Calculated properties

formula  space group  system  method  remark  result
amorphous In-Zn-O with In:Zn = 1:1  -  O atom (bonded to 4 In at 2.09 to 2.32 Å), pristine structure from quench run 5  HSE06 on r²SCAN geometries  such values missed their lab check; a learned potential made the glass  C_Q (e²qQ/h) of ¹⁷O 2.86 MHz
the reaction SiF* → F* + Si* on Rh(100)  -  -  harmonic transition-state theory on optB88-vdW//rev-vdW-DF2  the same calculation in rev-vdW-DF2 missed its lab check on barriers  decadic logarithm of the forward rate coefficient in s⁻¹ at 200 °C -9.0; decadic logarithm of the forward rate coefficient in s⁻¹ at 300 °C -5.1; decadic logarithm of the forward rate coefficient in s⁻¹ at 400 °C -2.4; log10(k_rev/s⁻¹) at 300 °C, per site at unit coverages 7.1
amorphous In-Zn oxide (In:Zn = 2:1)  -  O atom (bonded to 2 In and 2 Zn; 3.06 Å from the defect) at interstitial H (charge +1; as a hydroxyl; nearest metals Zn at 2.4 Å, In at 2.6 Å, Zn at 2.8 Å, In at 2.9 Å and In at 2.9 Å)  LAK on r²SCAN geometries  such values missed their lab check; a learned potential made the glass  C_Q (e²qQ/h) of ¹⁷O -1.26 MHz
4H-SiC(0001) (top Si atoms each bonded to one H) after replacing 1.0 H/nm² with Cl  -  reaction H(surface) + HCl(g) → Cl(surface) + H2(g), in-plane supercell area: 0.98 nm2  r²SCAN+rVV10  this method missed its lab check on metals; on the hexagonally stacked one of this polytype's two terraces  ΔE_r averaged over coverage from 0 to this value -0.99 eV
bulk MgO  Fm-3m  etch reaction MgO(s) + 2 HCl(g) + CH3CN(g) → MgCl2(CH3CN)(g) + H2O(g)  RPBE//r²SCAN+rVV10  only r2SCAN+rVV10 has a lab check's verdict  overall reaction energy per atom removed -0.29 eV
Ru(10-10) at a terrace loading of 4.4 F/nm²  -  etch step *RuO + *F → RuOF(g) (the Ru is an adatom, and takes F from the terrace), in-plane supercell area: 0.92 nm2  rev-vdW-DF2//r²SCAN+rVV10  not checked against measurements; its electronic state is in doubt; r2SCAN+rVV10's magnetism here may be an artefact  ΔE_rxn (to adsorbed products) 0.08 eV; ΔE_reaction (product adsorbed, most stable form found) -0.60 eV
α-cristobalite SiO2(101) with 4.9 single silanols per nm²  -  band of the antisymmetric C-H stretch of CH3 bonded to N (the higher in wavenumber of 2 such; 4 modes per cell) at the reacting site after the step O-SiMe3* + SiH(NMe2)3 → O-SiH(NMe2)2* + SiMe3(NMe2) (earlier: SiMe3(NMe2) binds at O-H and loses NMe2 as HNMe2), 1.6 nm² cell  r²SCAN+rVV10  such values missed their lab check in r2SCAN+rVV10; the product may have lower forms  lowest harmonic frequency in the band 3087 cm⁻¹; harmonic frequency ω of the band's highest-frequency mode 3125 cm⁻¹; harmonic frequency (E ⊥ surface) 3094 cm⁻¹; ν̃_harm for in-plane polarised light 3104 cm⁻¹
HfZrO4  Pc  Ga on Hf's site next to Ga on Hf's site, polar orthorhombic phase, Hf and Zr in alternate (001) planes, charge -1, spin 1/2, about C1 symmetry, nucleus: Hf with 7 O at 2.04 to 2.31 Å, 3.6 Å from the atom with the most spin  DD-PBE0 on HSE06 geometries  this charge is never the stable one; the isotropic part lacks core polarization  isotropic hyperfine coupling constant of ¹⁷⁷Hf -7.39 MHz; ¹⁷⁷Hf dipolar HFC A_dip (A∥ = A_iso + 2A_dip) 0.61 MHz
zinc oxide  -  Ag_{Zn}-Na_{Zn} associate, charge 0, spin 1, about Cs symmetry, nucleus: O with 2 Zn at 1.95 Å, 1 Ag at 2.06 Å and 1 Na at 2.24 Å, 2.06 Å from the atom with the most spin  r²SCAN on HSE06 geometries  in a test radical the isotropic part was over 25% off the all-electron value  ¹⁷O isotropic hyperfine coupling constant -31.8 MHz; axial component of the ¹⁷O hyperfine tensor, (A∥ − A_iso)/2 -25.4 MHz
the reaction Al(acac)(CH3)2* → Al(CH3)2* + acac* on Al/Cu-terminated η2-CuAl(001) (axes b < c < a)  -  acac: acetylacetonate  r²SCAN+rVV10//rev-vdW-DF2  the same calculation in rev-vdW-DF2 missed its lab check; only an estimate, as no saddle converged  transition-state energy relative to the adsorbed reactant 1.45 eV; apparent activation energy relative to the gas-phase reactant -0.94 eV
OsAl  Pm-3m  free-standing 0.81 nm diameter [111] nanowire, 20 atoms per repeat, as Al10Os10  r²SCAN  partly reconstructed from the ideal cut; magnetic here, unlike the bulk, perhaps spuriously  average bond length change upon relaxation from the ideal cut 0.2 %; largest center-to-center distance between atoms across the nanowire 7.4 Å
Hf(NMe2)4 adsorbed on fluorinated rutile SnO2(110), with 4.7 terminal F and 4.7 bridging F per nm²  -  intact molecule, surface coverage 0.78 nm^-2  r²SCAN+rVV10  a lower structure may have been missed; at best metastable, as a reacted form is lower in r2SCAN+rVV10  minimum Hf-F distance between adsorbate Hf and surface F 2.12 Å; largest Hf-N bond length change, adsorbed minus free molecule 0.236 Å; largest C-H bond length change, adsorbed minus free molecule -0.013 Å; largest C-N bond length change, adsorbed minus free molecule -0.011 Å
InSb:Si (F-43m, N_Si = 9.0×10²⁰ cm⁻³, 6.25% of Sb sites)  -  regular array of uncharged dopant atoms, r2SCAN+rVV10-optimized cell of the undoped host, spin-orbit effects omitted  HSE06 on r²SCAN geometries  not checked against measurements  hole–dopant scattering potential (rms matrix element × cell volume) for states 0.68 Å⁻¹ apart and 0.27 eV from the band edge 35 eV Å³
1L h-BN  -  reaction NH3 → NH2* + H* (dissociative adsorption), computational cell spanning 1.35 nm^2  HSE06-D3(BJ)//r²SCAN+rVV10  r2SCAN+rVV10 missed its lab check on barriers  E(TS) − E(adsorbed reactants) 1.80 eV; ΔE‡ relative to separated reactants 1.67 eV; reverse activation energy 0.10 eV; overall barrier height, max(E_j − E_i) over all states i and later states j 1.80 eV
CH3CH2CH2CH3 on the θ-CuAl2(101) surface terminated by Al and Cu  -  -  r²SCAN+rVV10//rev-vdW-DF2  the same calculation in rev-vdW-DF2 missed its lab check  E_ads (negative if bound) -0.34 eV; reaction energy of formation from gaseous CH4 and gaseous H2 1.87 eV
a single Bi adatom on diamond(111), with one H on each top C atom  -  -  transition-state theory on PBEsol  the same calculation in r2SCAN+rVV10 missed its lab check on barriers; a barrier under about 0.01 eV isn't resolved; the prefactor is assumed, and may be tenfold off; only a scale, as the barrier is under 3 kT  adatom hop rate per path along the easy diffusion direction at 25 °C 6e+12 s⁻¹; adatom hop rate per path along the easy diffusion direction at 100 °C 7.5e+12 s⁻¹; adatom hop rate per path along the easy diffusion direction at 250 °C 1.1e+13 s⁻¹; adatom hop rate per path along the easy diffusion direction at 400 °C 1.4e+13 s⁻¹